DFT results

According to r²SCAN + SOC, orthorhombic BaGe (#63) (remark: The undoped crystal's own electrons and holes change the coefficient by 10 μV/K or more up to 10²⁰ per cm³ at 300 K, up to 10²¹ at 600 K and up to 10²¹ at 900 K, and the second set's often at heavier doping and lower temperature too. Those values, of which some even have their sign reversed, hang on the overlap, and on giving electrons and holes the same relaxation time. r2SCAN can close a real gap. HSE06 gives these bands no gap) has an intrinsic S at T = 300 K (DOS scattering model) of 42 μV K⁻¹, an intrinsic S at T = 600 K (DOS scattering model) of 51 μV K⁻¹ and an intrinsic S at T = 900 K (DOS scattering model) of 45 μV K⁻¹. According to DFT-r2SCAN, orthorhombic Cu2CdSiTe2S2 (#42) has an elastic stiffness constant C44 of 32.1 GPa, an elastic stiffness constant C55 of 33.2 GPa and an elastic stiffness constant C66 of 15.6 GPa. According to r²SCAN + SOC, orthorhombic TiP2S6 (#43) has an intrinsic S at T = 900 K (DOS scattering model) of 759 μV K⁻¹. According to DFT-r2SCAN, monoclinic Cs3AlO3 (#14) (absolute temperature 300 K) has a κ_L along a in a single 100 nm grain of 0.55 W/m·K, a lattice contribution to the thermal conductivity along b within one grain of size 100 nm of 0.38 W/m·K and an intragrain lattice thermal conductivity along c for a grain size of 100 nm of 0.56 W/m·K. According to DFT-r2SCAN, tetragonal Sr2ZnN2 (#139) (absolute temperature 300 K) has an a-axis lattice thermal conductivity of 6.7 W/m·K, a LTC along the b-axis of 6.7 W/m·K and a c-axis lattice thermal conductivity of 8.2 W/m·K. At the DFT-r2SCAN level, tetragonal Ca4GeS5 (#79) shows a wavenumber of the most intense infrared band of 235 1/cm, an IR intensity of the most intense mode of 1042 km/mol, an infrared intensity sum of 5129 km/mol and an ω_LO,max of 342 1/cm. According to HSE06 + SOC, holes in AgInTeSe (Cc) has a max. power factor/τ (T = 300 K) of 5.2 ×10¹⁰ W/(m K² s), a max. power factor/τ (T = 600 K) of 18 ×10¹⁰ W/(m K² s) and a max. power factor/τ (T = 900 K) of 32 ×10¹⁰ W/(m K² s). According to DFT-r2SCAN, rhombohedral Zn2In2O5 (#160) has a highest electromechanical coupling k² in the thickness-shear mode of 0.4 %, a maximum clamped-film piezoelectric constant e_31,f of 0.21 C/m2 and a maximum piezoelectric energy-harvesting figure of merit (FOM) of 0.5 GPa. At the r²SCAN + SOC level, hexagonal Rh6Sn5B2 (#189) (remark: The undoped crystal's own electrons and holes change the coefficient by 10 μV/K or more up to 10²¹ per cm³ at 300 K, up to 10²¹ at 600 K and up to 10²¹ at 900 K, and the second set's often at heavier doping and lower temperature too. Those values hang on the overlap, and on giving electrons and holes the same relaxation time. r2SCAN can close a real gap. HSE06 gives these bands no gap) shows an intrinsic charge-carrier density (n_i, 300 K) of 1.6e+21 cm^-3, an intrinsic charge-carrier density (n_i, 600 K) of 1.6e+21 cm^-3 and an intrinsic charge-carrier density (n_i, 900 K) of 1.8e+21 cm^-3. According to PBEsol + SOC, HfCu2P2 (P-3m1) has an ω_p (E ∥ a) of 2.7 eV and a c-axis plasma frequency of 3.2 eV. At the DFT-r2SCAN level, orthorhombic Ag2SeO4 (#70) shows a phonon cutoff frequency of 859 1/cm, a highest Γ-point LO phonon wavenumber of 853 1/cm, an average phonon frequency of 300 1/cm, a T_D derived from the average phonon frequency of 575 K, a maximum phonon gap of 359 1/cm and a zero-point energy (ZPE) of 55.7 meV atom⁻¹. According to DFT-r2SCAN, β-K2SO4-type Tl2SeO4 has an ω_LO,max of 883 1/cm.